Crystal, Space group, System, Functional, Remark, Surface energy [J/m2]
Pt2Si (213), I4/mmm, -, r²SCAN, -, 1.5
WAu4O5 (120), I4, -, r2SCAN+U, perhaps lowered by a distortion, 0.7
TaNiPt2, I4/mmm, "(112) surface, no spin", r²SCAN, -, 2.3
Al2Y6BC (110), Fm-3m, -, r²SCAN, -, 1.3
B8AsP (01-12), R3m, -, r2SCAN+rVV10, may be polar, 2.6
Ba9La2Ti12O36, Cm, (110) surface, r²SCAN, -, 1.0
Sc2Si2O7 (001), P43212, -, r2SCAN+rVV10, -, 1.6
PtPd2Ta (116), I4/mmm, -, r²SCAN, -, 2.2
HgGeS (10-2), P21/m, -, r2SCAN+rVV10, -, 0.3
BiCoTh (210), F-43m, non-spin-polarized, r²SCAN, -, 1.1
Ga3SeS2 (20-1), C2/m, -, r2SCAN+rVV10, -, 0.1
Fe5Ti4Sb4 (111), P-43m, -, r²SCAN, -, 1.6